{"formula": "Hf2Zr2Al3", "sg": "Cmmm", "case": "neutral Al vacancy, 28-atom cell", "xc": "r²SCAN", "mean outward displacement of first-shell atoms from the defect site [angstrom]": 0.006, "largest displacement of a host atom [angstrom]": 0.076}
{"formula": "Ti5Pd", "sg": "Cmmm", "case": "(100) surface, 6.6 Å film", "xc": "HSE06", "theoretical band gap Eg [eV]": 0.0}
{"formula": "cubic IrRhZnSi(110) surface", "sg": "F-43m", "case": "slab thickness = 8.4 Å", "xc": "BEEF-vdW", "remark": "doubtful: it includes the strain energy of another functional's geometry", "surface formation energy [J/m^2]": 1.2}
{"formula": "Sc3O", "sg": "R-3c", "case": "(10-10) surface, 4.8 Å film", "xc": "HSE06", "workfunction [eV]": 3.0}
{"formula": "Pt", "sg": "I4/mmm", "case": "(110) surface, 11.9 Å film", "xc": "r2SCAN+SOC", "density of electronic states g(E) within roughly 0.2 eV on either side of the Fermi level [states/eV per atom]": 1.137}
{"formula": "pyrochlore-type indium pyrosilicate", "case": "Au at the Si position (AuSi), 1 out of 8", "xc": "GGA-PBEsol", "remark": "doubtful", "theoretical largest energy gap near the Fermi level [eV]": 0.970}
{"formula": "tetragonal ZrCuAl2", "sg": "P4/mmm", "case": "Zn at the Al position (ZnAl), 1 out of 16", "xc": "r2SCAN+D3(BJ)-ATM", "substitutional energy [eV]": 0.6}
{"formula": "monoclinic ordered ZrSe1.5Te0.5", "sg": "C2/m", "case": "atomically thin sheet, layer count 2", "xc": "MS-B86bl", "electron affinity [eV]": 4.9}
{"formula": "SrLaCoH6", "sg": "F-43m", "xc": "LDA", "density of electronic states g(E) within roughly 0.4 eV on either side of the Fermi level [states/eV per atom]": 0.373, "largest on-site spin moment [μ_B]": 0.001}
{"formula": "CsKV2N4", "sg": "I-4m2", "xc": "r²SCAN", "enthalpy of mixing ΔH_mix from the Fd-3m end members CsVN2 and KVN2 [meV/atom]": -4.191}
{"formula": "tetragonal Y3Te2Se(110) surface", "sg": "I4/mmm", "case": "slab thickness = 5.9 Å", "xc": "r2SCAN+SOC", "workfunction [eV]": 3.2}
{"formula": "monoclinic Na2CoSnO4", "sg": "P2/m", "case": "Bi at the Sn position (BiSn), 1 out of 4", "xc": "r²SCAN", "cell spin magnetic moment [μ_B]": 13, "largest on-site spin moment [μ_B]": 2.695}
{"formula": "orthorhombic Ca2Ti2S5O", "sg": "Fmm2", "xc": "HSE06", "theoretical band gap Eg [eV]": 0.9}
{"formula": "orthorhombic potassium monophosphide(100) surface", "sg": "P212121", "case": "slab thickness = 6.0 Å", "xc": "r²SCAN", "surface formation energy [J/m^2]": 0.3}
{"formula": "tetragonal ordered ScHf0.5Zr0.5IrCo", "sg": "P-4m2", "xc": "GGA-PBEsol", "theoretical density [g/cm3]": 11.24, "mean nearest-neighbour distance [angstrom]": 2.741, "average distance from Hf to its 8 nearest neighbors [angstrom]": 2.737, "average distance from Zr to its 8 nearest neighbors [angstrom]": 2.753}
{"formula": "orthorhombic La5Si3O", "sg": "Fmmm", "case": "neutral La monovacancy (VLa) (14-fold site), periodic cell with 36 atoms", "xc": "r²SCAN", "mean outward displacement of first-shell atoms from the defect site [angstrom]": -0.029, "largest displacement of a host atom [angstrom]": 0.213}